Relaxed structures from a DFT study of these cases:
- an O vacancy with added N near the interface of amorphous HfO2 on amorphous SiO2
- an O vacancy near the interface of amorphous HfO2 on amorphous SiO2

They can include metastable forms and reference structures, such as a clean host or a free molecule. Learned potentials proposed many of the starting structures, and made any amorphous part.

A periodic cell (Hf40NO149Si35, charge +5), relaxed in r2SCAN:
225
Lattice="11 0 0 0 11 0 0 0 24.3671" pbc="T T T"
Si 7.989 2.303 0.217
O 6.986 3.588 0.164
Hf 8.03 7.292 0.169
Hf 3.39 10.73 0.173
O 1.228 3.221 0.575
Hf 4.43 7.546 0.793
O 1.002 8.583 0.869
O 7.058 1.187 1.042
O 9.315 2.71 1.122
Hf 10.584 4.527 1.072
O 1.777 0.249 1.417
O 8.746 5.718 1.447
O 6.306 8.038 1.353
O 9.011 8.576 1.53
Hf 7.246 9.998 1.542
Hf 10.918 10.497 1.541
O 4.086 0.899 1.829
O 3.557 9.253 1.781
Hf 2.4 2.15 1.997
O 9.029 0.036 2.102
O 0.713 5.749 2.224
O 3.454 6.687 2.367
O 4.21 3.357 2.518
Hf 5.706 1.905 2.706
Hf 1.546 7.609 2.897
O 7.365 3.041 3.012
O 5.787 10.742 2.962
O 0.099 1.196 3.062
Hf 9.206 1.849 3.131
O 0.214 9.218 3.143
O 9.818 4.075 3.225
Hf 7.941 4.963 3.162
O 1.492 3.338 3.422
Hf 3.677 10.415 3.392
Hf 4.077 5.135 3.536
O 6.025 5.605 3.542
Hf 9.355 8.427 3.463
O 7.602 9.271 3.566
O 2.618 1.035 3.902
Hf 0.444 4.862 4.228
O 10.877 7.004 4.22
O 8.346 6.767 4.345
O 2.761 8.649 4.284
O 8.14 0.64 4.451
O 2.218 5.855 4.518
O 5.493 1.599 4.719
Hf 6.506 10.3 4.926
Hf 1.112 1.778 4.956
O 9.946 2.326 5.217
O 4.043 3.914 5.283
O 4.469 10.273 5.273
O 7.597 4.517 5.413
O 4.459 6.362 5.411
O 6.028 8.306 5.486
Hf 6.535 6.338 5.555
O 9.68 9.125 5.767
O 1.411 3.689 5.941
Hf 3.986 8.391 5.936
O 0.241 0.233 6.005
O 10.272 5.103 5.961
Hf 9.818 7.037 6.037
Hf 9.156 0.466 6.144
Hf 4.475 2.232 6.321
Hf 2.884 5.232 6.382
Hf 8.963 3.648 6.579
O 2.498 1.6 6.662
O 7.196 10.767 6.762
O 8.039 6.802 6.972
O 0.496 7.555 7.017
O 8.271 1.902 7.189
Hf 0.273 9.57 7.204
O 2.313 9.645 7.207
O 3.229 7.014 7.413
O 5.911 2.97 7.613
O 3.522 3.785 7.842
O 4.865 9.009 7.868
O 4.712 0.753 8.011
Hf 1.655 2.932 7.966
O 10.711 3.077 7.977
O 1.354 5.197 8.037
O 5.775 5.894 8.001
O 9.789 10.667 8.122
Hf 6.735 1.111 8.314
O 8.653 4.348 8.524
Hf 3.52 10.248 8.636
Hf 1.685 7.213 8.738
Hf 7.734 6.178 8.86
Hf 5.079 4.127 9.196
O 9.741 6.529 9.245
Hf 4.853 7.458 9.177
O 1.834 0.856 9.264
Hf 10.659 4.685 9.267
O 0.384 8.768 9.264
O 7.179 10.464 9.532
O 3.044 8.488 9.618
O 8.384 1.727 9.686
O 6.901 7.741 9.723
O 3.732 5.876 9.855
Hf 9.133 10.919 9.946
O 5.877 2.288 10.131
N 1.205 0.284 10.197
O 1.344 3.549 10.172
O 6.713 4.881 10.22
O 1.009 6.196 10.445
O 0.113 0.886 10.504
Hf 7.867 3.302 10.738
O 3.931 3.65 10.93
O 9.834 3.802 10.947
Hf 10.462 7.674 10.899
O 9.067 9.148 10.895
O 4.032 10.747 10.978
O 5.061 8.385 11.063
Hf 7.015 9.234 11.194
Hf 2.606 5.129 11.397
Hf 4.376 1.757 11.518
Hf 0.344 2.802 11.857
O 9.101 6.563 11.93
O 7.696 0.052 11.986
Si 4.21 9.421 11.98
O 2.389 1.845 12.213
O 7.845 2.606 12.532
O 0.5 7.881 12.523
O 3.05 8.828 12.881
Si 7.201 1.205 13.043
O 5.574 1.484 12.954
O 1.024 4.301 12.958
O 3.434 5.943 12.952
O 7.366 8.146 12.992
O 5.498 9.744 13.009
Si 8.528 7.01 13.364
O 0.256 1.722 13.49
Si 1.823 1.378 13.729
O 2.012 10.831 13.908
Si 0.196 7.613 14.092
Si 6.195 8.666 14.089
O 9.658 4.169 14.203
O 7.764 5.885 14.209
O 5.296 7.372 14.242
Si 4.302 6.066 14.325
O 9.594 7.821 14.274
Si 2.449 9.362 14.324
O 7.633 0.837 14.529
Si 0.227 4.574 14.468
O 5.077 4.651 14.495
O 0.526 6.133 14.607
O 2.689 2.199 14.782
O 1.158 8.608 14.895
Si 8.415 4.718 15.154
O 7.01 9.398 15.248
O 3.595 9.349 15.451
O 7.201 3.766 15.659
O 3.482 6.33 15.697
O 0.673 3.813 15.786
Si 7.701 10.826 15.782
Si 5.582 3.912 15.877
O 4.884 2.463 16.1
Si 3.344 2.001 16.278
O 9.191 5.338 16.415
O 9.209 10.816 16.367
O 3.062 0.49 16.733
O 0.272 1.414 16.85
O 6.777 0.318 16.99
Si 3.411 9.943 16.98
Si 0.868 2.916 17.135
O 5.071 4.827 17.123
Si 4.213 6.218 17.166
O 2.481 2.901 17.307
O 5.319 7.381 17.39
Si 10.018 0.627 17.54
O 2.406 9.024 17.841
O 4.751 9.912 17.794
Si 8.95 5.702 17.978
O 7.641 6.582 18.086
Si 6.186 10.426 18.195
O 9.145 1.787 18.301
O 3.108 6.467 18.316
O 0.143 3.466 18.474
O 10.221 6.531 18.503
Si 6.475 7.557 18.524
O 7.045 9.079 18.474
O 10.46 10.594 18.705
O 8.696 4.345 18.809
Si 2.622 7.882 18.996
Si 9.675 3.106 19.106
O 6.039 0.321 19.502
O 1.232 7.66 19.731
Si 10.704 7.226 19.87
O 5.958 7.148 20.011
O 3.677 8.362 20.154
O 9.846 8.552 20.248
Si 9.91 10.162 20.172
O 8.455 10.784 20.466
Si 7.056 0.536 20.712
O 9.676 2.901 20.733
O 7.205 2.124 20.884
Si 4.763 7.534 21.036
O 10.554 6.148 21.085
O 10.895 10.761 21.323
Si 8.369 2.877 21.696
O 3.994 6.241 21.652
O 6.378 10.934 22.047
O 7.829 4.335 22.163
O 5.461 8.427 22.254
Si 10.646 6.511 22.648
Si 0.398 0.262 22.747
O 0.975 1.79 22.655
O 2.574 4.071 22.73
O 5.185 4.166 22.708
Si 3.863 5.107 22.816
O 0.962 7.496 22.788
Si 6.201 9.674 22.994
O 8.563 2.013 23.094
O 9.364 7.319 23.152
O 1.691 10.218 23.162
Si 6.643 4.572 23.254
Si 1.971 2.773 23.482
O 10.771 5.231 23.654
Si 1.619 8.596 23.713
O 6.645 6.091 23.784
O 3.236 8.566 23.819
O 7.546 9.285 23.841
O 10.463 10.99 24.023
O 3.108 1.795 24.136
O 3.858 5.884 24.236
O 5.321 10.202 24.289

A periodic cell (Hf40NO149Si35, charge +5), relaxed in HSE06:
225
Lattice="11 0 0 0 11 0 0 0 24.3671" pbc="T T T"
Si 7.998 2.302 0.223
O 6.986 3.574 0.167
Hf 8.024 7.288 0.171
Hf 3.389 10.748 0.164
O 1.237 3.239 0.567
Hf 4.422 7.568 0.766
O 1.003 8.62 0.856
O 7.075 1.188 1.055
O 9.323 2.709 1.126
Hf 10.585 4.538 1.072
O 6.294 8.046 1.332
O 1.781 0.291 1.413
O 8.751 5.71 1.449
O 8.984 8.558 1.543
Hf 7.252 9.994 1.542
Hf 10.939 10.509 1.536
O 4.096 0.919 1.821
O 3.56 9.28 1.763
Hf 2.431 2.184 1.985
O 9.042 0.021 2.098
O 0.71 5.758 2.229
O 3.461 6.706 2.346
O 4.22 3.381 2.508
Hf 5.715 1.914 2.695
Hf 1.554 7.613 2.906
O 7.372 3.047 3.014
O 5.789 10.758 2.953
O 0.075 1.145 3.119
Hf 9.207 1.839 3.132
O 0.222 9.213 3.123
O 9.828 4.076 3.224
Hf 7.958 4.961 3.17
O 1.464 3.323 3.41
Hf 3.676 10.432 3.378
Hf 4.106 5.165 3.516
O 6.051 5.632 3.538
Hf 9.36 8.456 3.472
O 7.595 9.283 3.562
O 2.614 1.048 3.885
Hf 0.45 4.875 4.22
O 10.892 7.022 4.229
O 8.361 6.792 4.346
O 2.773 8.664 4.272
O 8.145 0.643 4.453
O 2.236 5.868 4.484
O 5.489 1.612 4.704
Hf 1.102 1.774 4.946
Hf 6.503 10.323 4.914
O 9.946 2.332 5.218
O 4.067 3.952 5.259
O 4.468 10.285 5.254
O 7.614 4.54 5.406
O 4.478 6.395 5.394
Hf 6.566 6.374 5.534
O 6.033 8.332 5.489
O 9.699 9.143 5.765
O 1.422 3.735 5.916
Hf 3.999 8.415 5.93
O 10.276 5.122 5.951
Hf 9.839 7.064 6.042
O 0.235 0.277 6.103
Hf 9.148 0.467 6.158
Hf 4.486 2.266 6.305
Hf 2.917 5.277 6.349
O 2.512 1.663 6.634
Hf 8.977 3.656 6.572
O 7.176 10.795 6.751
O 8.053 6.807 6.974
O 0.488 7.597 7.052
O 8.273 1.916 7.186
O 2.303 9.687 7.241
Hf 0.26 9.606 7.296
O 3.226 7.038 7.398
O 5.915 2.975 7.617
O 3.555 3.839 7.806
Hf 1.68 3.026 7.903
O 4.867 9.011 7.86
O 4.709 0.771 7.982
O 10.731 3.078 7.984
O 1.359 5.213 8.027
O 5.772 5.899 8.021
O 9.655 10.597 8.124
Hf 6.726 1.118 8.306
O 8.667 4.351 8.515
Hf 3.546 10.258 8.632
Hf 1.689 7.213 8.754
Hf 7.731 6.17 8.858
Hf 5.084 4.13 9.203
Hf 4.846 7.458 9.175
Hf 10.659 4.677 9.286
O 9.722 6.505 9.289
O 0.379 8.719 9.319
O 2.03 0.963 9.421
N 0.921 0.412 9.479
O 3.048 8.498 9.61
O 7.109 10.455 9.558
O 8.365 1.706 9.68
O 6.879 7.719 9.737
O 3.724 5.881 9.86
Hf 9.056 10.88 9.961
O 5.868 2.294 10.127
O 1.356 3.574 10.155
O 6.727 4.864 10.216
O 0.155 0.827 10.379
O 1.008 6.189 10.454
Hf 7.871 3.282 10.738
O 3.929 3.649 10.93
O 9.855 3.728 10.931
Hf 10.457 7.653 10.924
O 9.034 9.103 10.888
O 4.022 10.732 10.999
O 5.039 8.368 11.073
Hf 6.992 9.194 11.209
Hf 2.609 5.128 11.404
Hf 4.365 1.749 11.516
Hf 0.399 2.755 11.826
O 7.729 0.022 11.979
O 9.114 6.531 11.974
Si 4.206 9.41 11.995
O 2.409 1.839 12.256
O 7.841 2.576 12.522
O 0.494 7.895 12.544
O 5.586 1.44 12.922
O 3.054 8.833 12.91
Si 7.21 1.174 13.027
O 1.006 4.265 12.954
O 3.436 5.925 12.968
O 7.365 8.115 13.005
O 5.513 9.717 13.005
Si 8.533 6.991 13.394
O 0.244 1.684 13.453
Si 1.804 1.353 13.749
O 1.96 10.804 13.922
Si 0.19 7.6 14.105
Si 6.201 8.644 14.096
O 9.637 4.151 14.23
O 7.763 5.88 14.246
Si 4.3 6.055 14.34
O 5.287 7.365 14.255
O 9.591 7.815 14.296
Si 2.433 9.352 14.349
O 7.638 0.808 14.512
Si 0.208 4.551 14.458
O 5.076 4.645 14.516
O 0.507 6.108 14.583
O 2.656 2.156 14.82
O 1.164 8.569 14.922
Si 8.408 4.707 15.184
O 7.017 9.381 15.246
O 3.573 9.373 15.477
O 7.189 3.761 15.684
O 3.489 6.323 15.713
O 0.667 3.805 15.78
Si 7.699 10.812 15.774
Si 5.572 3.905 15.898
O 4.859 2.464 16.112
Si 3.325 1.996 16.31
O 9.184 5.327 16.44
O 9.198 10.819 16.375
O 3.058 0.496 16.797
O 0.257 1.422 16.85
O 6.755 0.302 16.963
Si 3.4 9.947 17.011
Si 0.853 2.921 17.136
O 5.064 4.817 17.142
Si 4.218 6.211 17.18
O 2.461 2.908 17.322
O 5.33 7.364 17.401
Si 10.008 0.635 17.542
O 4.747 9.893 17.81
O 2.401 9.024 17.869
Si 8.951 5.701 17.999
O 7.651 6.588 18.109
Si 6.182 10.421 18.182
O 9.136 1.792 18.301
O 3.115 6.469 18.326
O 0.128 3.467 18.474
O 10.222 6.53 18.518
Si 6.481 7.56 18.53
O 7.045 9.081 18.465
O 10.461 10.608 18.705
O 8.692 4.348 18.829
Si 2.627 7.876 19.012
Si 9.666 3.105 19.111
O 6.055 0.335 19.476
O 1.241 7.641 19.743
Si 10.71 7.229 19.878
O 5.969 7.168 20.02
O 3.678 8.354 20.171
O 9.869 8.566 20.247
Si 9.919 10.173 20.171
O 8.459 10.78 20.46
Si 7.058 0.524 20.699
O 9.663 2.891 20.735
O 7.199 2.106 20.9
Si 4.769 7.528 21.042
O 10.549 6.161 21.097
O 10.894 10.784 21.321
O 4.012 6.223 21.636
Si 8.362 2.865 21.701
O 6.369 10.895 22.011
O 7.82 4.319 22.166
O 5.457 8.402 22.277
O 0.985 1.805 22.649
Si 0.402 0.282 22.741
O 2.579 4.08 22.723
O 5.184 4.157 22.721
Si 10.641 6.53 22.655
Si 3.87 5.107 22.81
O 0.948 7.524 22.789
Si 6.198 9.665 22.989
O 8.565 2.011 23.101
O 1.694 10.241 23.15
O 9.356 7.328 23.156
Si 6.642 4.558 23.26
Si 1.976 2.787 23.477
O 10.776 5.257 23.664
Si 1.61 8.625 23.702
O 6.654 6.07 23.794
O 3.224 8.589 23.808
O 7.538 9.285 23.842
O 10.478 0.008 24.02
O 3.114 1.817 24.136
O 3.863 5.901 24.217
O 5.313 10.217 24.264

A periodic cell (Hf40NO149Si35, charge +5), relaxed in HSE06:
225
Lattice="11 0 0 0 11 0 0 0 24.3671" pbc="T T T"
Si 7.985 2.293 0.222
O 6.972 3.563 0.165
Hf 8.014 7.279 0.166
Hf 3.396 10.733 0.169
O 1.227 3.224 0.57
Hf 4.419 7.542 0.776
O 1.009 8.599 0.871
O 7.07 1.179 1.059
O 9.31 2.704 1.123
Hf 10.574 4.525 1.067
O 6.29 8.038 1.33
O 1.796 0.257 1.435
O 8.742 5.704 1.451
O 8.976 8.549 1.536
Hf 7.246 9.987 1.541
Hf 10.938 10.504 1.548
O 4.099 0.907 1.823
O 3.582 9.265 1.762
Hf 2.426 2.166 1.988
O 9.038 0.011 2.101
O 0.706 5.738 2.227
O 3.45 6.685 2.356
O 4.213 3.362 2.523
Hf 5.708 1.9 2.715
Hf 1.538 7.596 2.902
O 7.367 3.033 3.019
O 5.786 10.747 2.963
O 0.081 1.159 3.09
Hf 9.2 1.831 3.128
O 0.206 9.201 3.13
O 9.819 4.062 3.22
Hf 7.946 4.95 3.17
O 1.473 3.317 3.413
Hf 3.671 10.417 3.377
Hf 4.086 5.145 3.535
O 6.035 5.609 3.544
Hf 9.346 8.433 3.461
O 7.588 9.269 3.563
O 2.624 1.044 3.894
Hf 0.444 4.854 4.216
O 10.873 7.001 4.214
O 8.346 6.774 4.344
O 2.759 8.648 4.264
O 8.141 0.629 4.451
O 2.22 5.848 4.505
O 5.487 1.594 4.726
Hf 1.105 1.765 4.944
Hf 6.499 10.302 4.924
O 9.94 2.319 5.22
O 4.045 3.921 5.277
O 4.463 10.261 5.252
O 7.608 4.526 5.407
O 4.461 6.362 5.401
Hf 6.543 6.348 5.543
O 6.021 8.307 5.49
O 9.681 9.115 5.769
O 1.411 3.691 5.933
O 10.273 5.099 5.945
Hf 3.982 8.39 5.924
O 0.232 0.231 6.013
Hf 9.816 7.028 6.028
Hf 9.15 0.469 6.151
Hf 4.464 2.238 6.321
Hf 2.886 5.233 6.371
Hf 8.969 3.647 6.579
O 2.49 1.609 6.665
O 7.195 10.774 6.758
O 8.04 6.789 6.972
O 0.488 7.549 7.011
O 8.261 1.908 7.183
Hf 0.261 9.563 7.203
O 2.303 9.639 7.199
O 3.225 7.011 7.4
O 5.898 2.964 7.618
O 3.521 3.79 7.832
O 4.851 9.006 7.854
O 4.704 0.75 8.001
Hf 1.648 2.952 7.951
O 10.707 3.089 7.979
O 1.355 5.193 8.037
O 5.77 5.894 8.017
O 9.785 10.664 8.126
Hf 6.726 1.11 8.31
O 8.656 4.353 8.522
Hf 3.511 10.243 8.619
Hf 1.682 7.211 8.727
Hf 7.728 6.173 8.861
Hf 5.075 4.129 9.197
Hf 4.846 7.462 9.173
O 1.827 0.852 9.288
Hf 10.657 4.686 9.28
O 9.73 6.521 9.264
O 0.383 8.749 9.254
O 7.174 10.461 9.532
O 3.042 8.49 9.602
O 8.367 1.723 9.675
O 6.886 7.732 9.726
O 3.733 5.881 9.858
Hf 9.117 10.92 9.948
O 5.868 2.294 10.134
N 1.185 0.29 10.191
O 1.336 3.566 10.185
O 6.715 4.872 10.217
O 1.012 6.202 10.439
O 0.118 0.894 10.507
Hf 7.864 3.294 10.733
O 3.928 3.656 10.926
O 9.831 3.789 10.945
Hf 10.466 7.676 10.896
O 9.066 9.142 10.877
O 5.052 8.415 11.048
O 4.022 10.767 11
Hf 7.016 9.223 11.187
Hf 2.611 5.138 11.399
Hf 4.378 1.77 11.536
Hf 0.347 2.819 11.878
O 9.11 6.564 11.934
O 7.719 0.042 11.971
Si 4.214 9.438 11.987
O 2.394 1.877 12.237
O 7.87 2.587 12.521
O 0.502 7.878 12.524
O 5.603 1.474 12.944
O 3.061 8.842 12.892
Si 7.225 1.191 13.031
O 1.017 4.314 12.979
O 3.45 5.937 12.955
O 7.367 8.134 12.982
O 5.514 9.739 13.005
Si 8.535 7.008 13.362
O 0.258 1.727 13.497
Si 1.821 1.391 13.742
O 2.017 10.844 13.892
Si 0.192 7.623 14.09
Si 6.209 8.661 14.082
O 9.663 4.175 14.231
O 7.775 5.886 14.208
O 5.302 7.377 14.247
Si 4.313 6.068 14.329
O 9.591 7.83 14.267
Si 2.441 9.378 14.324
O 7.665 0.819 14.512
Si 0.228 4.591 14.49
O 5.086 4.656 14.506
O 0.519 6.15 14.621
O 2.682 2.194 14.809
O 1.146 8.63 14.885
Si 8.416 4.728 15.168
O 7.034 9.39 15.232
O 3.569 9.37 15.463
O 7.201 3.779 15.669
O 3.499 6.334 15.7
O 0.68 3.836 15.808
Si 7.721 10.817 15.769
Si 5.583 3.917 15.887
O 4.88 2.473 16.109
Si 3.343 2.008 16.3
O 9.18 5.359 16.425
O 9.22 10.82 16.373
O 3.067 0.503 16.768
O 0.273 1.432 16.851
O 6.78 0.302 16.962
Si 3.404 9.954 16.994
Si 0.871 2.928 17.149
O 5.07 4.826 17.131
Si 4.223 6.219 17.17
O 2.481 2.91 17.325
O 5.335 7.369 17.401
Si 10.027 0.639 17.541
O 4.758 9.903 17.78
O 2.409 9.037 17.864
Si 8.957 5.708 17.992
O 7.654 6.588 18.122
Si 6.19 10.423 18.173
O 9.152 1.793 18.3
O 3.114 6.478 18.311
O 0.148 3.463 18.492
O 10.23 6.531 18.512
Si 6.482 7.559 18.536
O 7.044 9.08 18.471
O 10.479 10.613 18.706
O 8.707 4.346 18.809
Si 2.63 7.883 19.002
Si 9.677 3.106 19.113
O 6.055 0.336 19.467
O 1.244 7.65 19.735
Si 10.715 7.231 19.873
O 5.965 7.16 20.022
O 3.681 8.354 20.164
O 9.869 8.565 20.238
Si 9.924 10.172 20.166
O 8.466 10.787 20.444
Si 7.061 0.521 20.688
O 9.658 2.896 20.736
O 7.196 2.104 20.896
Si 4.764 7.522 21.041
O 10.556 6.162 21.091
O 10.893 10.769 21.329
O 4.002 6.22 21.637
Si 8.356 2.862 21.701
O 6.378 10.882 21.998
O 7.812 4.316 22.169
O 5.453 8.397 22.276
O 0.984 1.79 22.65
Si 0.404 0.268 22.748
O 2.572 4.065 22.722
O 5.175 4.15 22.713
Si 10.636 6.521 22.653
Si 3.86 5.097 22.807
O 0.941 7.516 22.798
Si 6.198 9.659 22.983
O 8.554 2.005 23.1
O 9.345 7.312 23.149
O 1.694 10.226 23.161
Si 6.63 4.55 23.26
Si 1.969 2.775 23.481
O 10.769 5.246 23.659
Si 1.613 8.609 23.713
O 6.637 6.061 23.799
O 3.227 8.571 23.816
O 7.535 9.275 23.84
O 10.483 0 24.03
O 3.103 1.804 24.146
O 3.848 5.883 24.217
O 5.318 10.224 24.255

A periodic cell (Hf40NO149Si35, charge +4, net moment 1 μB), relaxed in HSE06:
225
Lattice="11 0 0 0 11 0 0 0 24.3671" pbc="T T T"
O 7.004 3.587 0.137
Si 8.008 2.312 0.217
Hf 8.032 7.299 0.19
Hf 3.38 10.763 0.176
O 1.238 3.256 0.571
Hf 4.4 7.58 0.804
O 0.986 8.646 0.845
O 7.074 1.205 1.042
O 9.325 2.721 1.128
Hf 10.581 4.555 1.103
O 6.28 8.041 1.322
O 1.753 0.32 1.377
O 8.743 5.722 1.47
Hf 7.253 10.006 1.55
Hf 10.926 10.511 1.534
O 8.977 8.578 1.561
O 4.083 0.928 1.826
O 3.545 9.297 1.779
Hf 2.417 2.192 1.998
O 9.029 0.036 2.095
O 0.7 5.772 2.258
O 3.447 6.71 2.376
O 4.209 3.393 2.527
Hf 5.707 1.928 2.697
O 7.364 3.065 3.011
Hf 1.544 7.617 2.964
O 5.785 10.773 2.952
O 0.063 1.151 3.112
Hf 9.2 1.852 3.142
O 0.219 9.217 3.122
O 9.821 4.089 3.238
Hf 7.952 4.981 3.206
O 1.45 3.334 3.415
Hf 3.676 10.441 3.401
Hf 9.35 8.476 3.515
O 7.563 9.274 3.545
Hf 4.093 5.172 3.562
O 6.039 5.638 3.57
O 2.583 1.038 3.859
Hf 0.438 4.882 4.263
O 10.892 7.041 4.266
O 2.772 8.676 4.3
O 8.136 0.645 4.449
O 8.355 6.802 4.366
O 2.221 5.878 4.52
O 5.48 1.625 4.693
Hf 6.5 10.316 4.916
Hf 1.098 1.792 4.952
O 9.941 2.337 5.211
O 4.059 3.957 5.29
O 4.473 10.295 5.266
O 7.617 4.545 5.425
O 4.462 6.4 5.432
O 6.027 8.333 5.513
Hf 6.549 6.374 5.576
O 9.632 9.169 5.697
O 1.403 3.729 5.922
O 10.258 5.162 5.977
Hf 3.994 8.433 5.982
O 0.226 0.295 6.13
Hf 9.837 7.118 6.085
Hf 9.14 0.444 6.156
Hf 4.499 2.26 6.316
Hf 2.886 5.254 6.399
O 2.539 1.659 6.551
Hf 8.989 3.652 6.588
O 7.163 10.793 6.747
O 8.047 6.827 6.996
O 0.468 7.689 7.092
O 8.277 1.907 7.185
O 2.338 9.696 7.261
O 3.214 7.039 7.423
Hf 0.314 9.697 7.412
O 5.914 2.981 7.639
O 3.526 3.8 7.838
O 4.853 9.021 7.9
O 4.718 0.763 7.978
Hf 1.697 2.904 7.957
O 10.747 3.099 7.961
O 1.353 5.242 8.026
O 5.77 5.895 8.023
O 9.59 10.564 8.128
Hf 6.733 1.099 8.319
O 8.671 4.345 8.532
Hf 3.524 10.303 8.703
Hf 1.685 7.222 8.775
Hf 7.729 6.166 8.87
N 0.931 0.414 9.236
O 2.103 1.055 9.223
Hf 5.073 4.121 9.227
Hf 4.834 7.459 9.192
Hf 10.687 4.681 9.269
O 9.726 6.505 9.287
O 0.383 8.729 9.374
O 3.045 8.495 9.641
O 7.102 10.474 9.585
O 8.352 1.699 9.682
O 6.877 7.717 9.739
O 3.724 5.86 9.873
Hf 9.135 10.911 9.994
O 5.855 2.291 10.13
O 1.398 3.579 10.118
O 6.726 4.858 10.223
O 0.156 0.788 10.283
O 1.001 6.184 10.468
Hf 7.901 3.289 10.725
O 9.896 3.675 10.902
Hf 10.453 7.655 10.928
O 9.031 9.101 10.872
O 3.923 3.637 10.984
O 4.065 10.712 10.981
O 5.047 8.335 11.104
Hf 7.003 9.216 11.18
Hf 2.577 5.104 11.424
Hf 4.374 1.733 11.515
Hf 0.437 2.588 11.675
O 7.78 0.027 11.995
O 9.116 6.518 11.983
Si 4.223 9.405 11.996
O 2.41 1.696 12.246
O 7.835 2.59 12.511
O 0.496 7.917 12.545
O 5.601 1.424 12.919
O 1.009 4.165 12.851
O 3.041 8.914 12.921
Si 7.228 1.18 13.022
O 3.406 5.942 12.979
O 7.388 8.126 13.009
O 5.528 9.726 13.002
O 0.221 1.701 13.412
Si 8.539 6.989 13.4
Si 1.756 1.297 13.742
O 1.748 10.753 14.041
Si 0.21 7.536 14.087
Si 6.215 8.649 14.081
O 9.601 4.129 14.191
O 5.279 7.385 14.244
Si 0.197 4.459 14.335
O 7.754 5.89 14.258
Si 4.292 6.073 14.332
O 9.618 7.773 14.317
Si 2.394 9.342 14.373
O 7.644 0.825 14.519
O 5.073 4.664 14.509
O 0.513 6.016 14.466
O 2.668 2.078 14.787
O 1.221 8.425 14.951
Si 8.409 4.704 15.17
O 7.014 9.388 15.245
O 3.554 9.422 15.48
O 0.643 3.736 15.684
O 7.185 3.766 15.68
O 3.495 6.338 15.716
Si 7.699 10.816 15.767
Si 5.569 3.915 15.882
O 4.854 2.474 16.086
Si 3.324 1.995 16.286
O 9.192 5.312 16.433
O 9.198 10.8 16.371
O 0.263 1.395 16.834
O 3.081 0.522 16.863
O 6.765 0.303 16.969
Si 3.403 9.964 17.023
Si 0.837 2.911 17.072
O 5.061 4.813 17.138
Si 4.226 6.214 17.176
O 2.445 2.936 17.26
O 5.348 7.356 17.398
Si 10.014 0.616 17.531
O 4.765 9.87 17.797
O 2.404 9.038 17.881
Si 8.958 5.687 17.99
O 7.663 6.582 18.115
Si 6.192 10.412 18.18
O 9.141 1.775 18.285
O 3.127 6.478 18.325
O 0.113 3.47 18.409
O 10.226 6.508 18.532
Si 6.493 7.555 18.532
O 7.06 9.075 18.464
O 10.469 10.597 18.7
O 8.685 4.332 18.815
Si 2.631 7.88 19.013
Si 9.669 3.094 19.083
O 6.056 0.317 19.481
O 1.246 7.626 19.74
Si 10.715 7.218 19.888
O 5.97 7.17 20.019
O 3.68 8.362 20.171
O 9.884 8.563 20.248
Si 9.93 10.17 20.171
O 8.464 10.766 20.452
Si 7.067 0.514 20.698
O 9.682 2.881 20.708
O 7.221 2.097 20.883
Si 4.773 7.538 21.045
O 10.55 6.165 21.118
O 10.9 10.798 21.314
O 4.012 6.237 21.642
Si 8.383 2.86 21.684
O 6.383 10.905 22.019
O 7.835 4.316 22.127
O 5.458 8.423 22.266
Si 0.406 0.292 22.742
O 0.987 1.818 22.655
O 2.59 4.095 22.734
O 5.2 4.174 22.703
Si 10.646 6.546 22.676
Si 3.885 5.119 22.819
O 0.962 7.531 22.787
Si 6.195 9.675 22.999
O 8.583 2.021 23.092
O 1.7 10.252 23.136
Si 6.667 4.569 23.231
O 9.371 7.361 23.175
Si 1.98 2.801 23.486
O 10.772 5.277 23.689
O 6.7 6.082 23.748
Si 1.609 8.64 23.704
O 3.222 8.598 23.822
O 7.533 9.292 23.85
O 10.472 0.008 24.008
O 3.123 1.831 24.13
O 3.892 5.91 24.226
O 5.304 10.233 24.263
